two-layer pseudowollastonite (CaSiO3) (C2/c) | r2SCAN0 | static dielectric constant ε$_0$: 8.5 [lab value: static permittivity = 6.82 (α, ceramic, microwave frequency)]
cubic Na$_3$LaO$_3$ (No. 221) | G₀W₀@r2SCAN, before the exciton | computed fundamental gap from G0W0 without electron–hole interaction: 2.75 eV
monoclinic Ba$_6$In$_2$O (No. 14) | Boltzmann equation in r2SCAN | proportion of κ$_L$ due to wave-like phonon tunnelling at 300 K (Boltzmann equation, r2SCAN): 44.12 % | average frequency-normalised phonon linewidth at 300 K (Boltzmann transport, r2SCAN): 7.95 %
(100)-oriented tetragonal CaNi$_5$Si$_2$ surface (No. 139), treated as non-magnetic | DFT-r2SCAN | surface energy γ: 1.33 J/m^2
monoclinic BiInSe$_3$ (No. 11) | AMSET without the carriers' screening of phonons (r2SCAN's bands fitted to HSE06's, with spin-orbit coupling) | polar optical phonon (POP) fraction of intrinsic electron scattering at 600 K: 98 % | AMSET n-type PF_best/PF_worst at 600 K and the optimal doping for the best axis: 7.0 | peak n-type thermoelectric power factor S²σ at 600 K along the most favorable axis, from AMSET: 7.6 μW/(cm K²) | electrical conductivity at an electron concentration of 10¹⁹ cm⁻³ and 600 K (AMSET): 34 S/cm | electron mobility at n = 10¹⁹ cm⁻³ and 600 K (AMSET): 21 cm² V⁻¹ s⁻¹
monoclinic La(CN$_2$)Br (No. 11) | phonons at Γ and the response to a field (r2SCAN) | zero-frequency dielectric constant ε(0) given to AMSET: 14.2 | effective POP energy: 35 meV
tetragonal ordered Mg$_{0.5}$Cd$_{0.5}$S (No. 115) | perturbation theory (r2SCAN) | optical dielectric constant (AMSET input): 4.5
monoclinic ordered In$_{0.25}$Ga$_{0.75}$N (No. 8) | r2SCAN with independent particles and G0W0's gap | spread of the absorption onset energy E$_{onset}$ between polarisations: 0.14 eV | high-frequency dielectric constant ε$_∞$ in the independent-particle approximation: 5.31 | theoretical maximum solar cell efficiency for a film 500 nm thick: 13.9 % | optical absorption coefficient α at 589 nm: 0.00 per μm